First-principles data

triclinic V2MoSe6 in P1 (ordered Cm structure) was studied in BEEF-vdW, where its calculated band gap equals 0.00 eV.